Q: What does r2SCAN+rVV10 give for trigonal Ca3As2 (P-3m1)?
A: The average volume of calcium atoms by Bader partitioning is 15.5 Å³ and the average volume of arsenic atoms by Bader partitioning is 46.6 Å³.

Task: estimate the r2SCAN result for Ta5Nb6Sb (Immm).
Answer: average volume of tantalum atoms by Bader partitioning 18.6 Å³, average volume of niobium atoms by Bader partitioning 17.1 Å³ and average volume of antimony atoms by Bader partitioning 23.5 Å³

Task: estimate the r2SCAN+rVV10 result for InAlTe3 (Cc).
Answer: average volume of indium atoms by Bader partitioning 24.4 Å³, average volume of aluminum atoms by Bader partitioning 8.7 Å³ and average volume of tellurium atoms by Bader partitioning 45.6 Å³

Task: estimate the r2SCAN result for hexagonal Zn4LaBa (P6/mmm).
Answer: average volume of barium atoms by Bader partitioning 31.2 Å³, average volume of lanthanum atoms by Bader partitioning 22.8 Å³ and average volume of zinc atoms by Bader partitioning 24.6 Å³

Task: estimate the r2SCAN result for tetragonal Mo4WTa3 (P4/mmm).
Answer: average volume of tantalum atoms by Bader partitioning 15.3 Å³, average volume of tungsten atoms by Bader partitioning 17.0 Å³ and average volume of molybdenum atoms by Bader partitioning 17.1 Å³

Task: estimate the r2SCAN+rVV10 result for AgB2AsO6 (C2/c).
Answer: average volume of silver atoms by Bader partitioning 17.7 Å³, average volume of boron atoms by Bader partitioning 1.4 Å³, average volume of arsenic atoms by Bader partitioning 7.7 Å³ and average volume of oxygen atoms by Bader partitioning 14.7 Å³

Task: estimate the r2SCAN result for monoclinic Pd3NiTiZrHfAs4 (Pm).
Answer: average volume of hafnium atoms by Bader partitioning 13.7 Å³, average volume of zirconium atoms by Bader partitioning 13.5 Å³, average volume of titanium atoms by Bader partitioning 10.7 Å³, average volume of nickel atoms by Bader partitioning 12.8 Å³, average volume of palladium atoms by Bader partitioning 18.2 Å³ and average volume of arsenic atoms by Bader partitioning 20.7 Å³

Task: estimate the r2SCAN+rVV10 result for Cs2KLiTe2 (Ibam).
Answer: average volume of cesium atoms by Bader partitioning 43.1 Å³, average volume of potassium atoms by Bader partitioning 21.9 Å³, average volume of lithium atoms by Bader partitioning 4.5 Å³ and average volume of tellurium atoms by Bader partitioning 63.1 Å³

Q: What does r2SCAN give for tetragonal Bi2Ni2Pr (P4/nmm)?
A: The average volume of praseodymium atoms by Bader partitioning is 22.5 Å³, the average volume of nickel atoms by Bader partitioning is 16.2 Å³ and the average volume of bismuth atoms by Bader partitioning is 26.9 Å³.

Task: estimate the r2SCAN+rVV10 result for Ba3PdAs2 (Pnma).
Answer: average volume of barium atoms by Bader partitioning 29.5 Å³, average volume of palladium atoms by Bader partitioning 24.5 Å³ and average volume of arsenic atoms by Bader partitioning 37.3 Å³

Task: estimate the r2SCAN result for cubic Cu2NiTi (F-43m).
Answer: average volume of titanium atoms by Bader partitioning 9.5 Å³, average volume of nickel atoms by Bader partitioning 13.8 Å³ and average volume of copper atoms by Bader partitioning 12.9 Å³

Q: What does r2SCAN give for orthorhombic Rh2Y2Sb (Immm)?
A: The average volume of yttrium atoms by Bader partitioning is 15.5 Å³, the average volume of rhodium atoms by Bader partitioning is 23.7 Å³ and the average volume of antimony atoms by Bader partitioning is 27.0 Å³.